Calculated properties

Formula & Case & Functional & Remark & Result \\
\hline
2×1-reconstructed (100) face of silicon with one hydrogen atom chemisorbed on every dimer atom & band of the Si-H stretch of SiH bonded to three Si (one mode per cell) at the reacting site before the step Si-H* + AlMe3 → Si-AlMe2* + CH4, 1.2 nm² cell & rev-vdW-DF2 & - & ω_harm 2081 cm-1 \\
silylated amorphous SiO2 at coverages of 2.1 nm⁻² for OSi(CH3)3 and 2.1 nm⁻² for OH & band of the antisymmetric Si-O stretch of O bonded to two Si (the highest in wavenumber of 3 such; one mode per cell), 1.5 nm² cell & r²SCAN+rVV10 & such values missed their lab check in r2SCAN+rVV10; one small patch, and a learned potential made the glass & ω_harm 1123 cm-1; vibrational wavenumber in the harmonic approximation with hydrogen exchanged for deuterium 1123 cm-1 \\